DFT results

Q: What does LDA on r²SCAN+rVV10 geometries give for an isolated TiO2(112) slab of 6 cation layers cleaved from bulk anatase (I41/amd) (after adsorption of 4 H2O per 29 Å² on each of the two surfaces) (remark: not checked against measurements; these methods wrongly put other TiO2 phases below rutile)?
A: The energy relative to bulk rutile (P42/mnm) and isolated H2O at 0 K is -521.1 meV per cation and the total energy of the uncleaved crystal relative to that of bulk rutile (space group P42/mnm) is -35.8 meV per cation.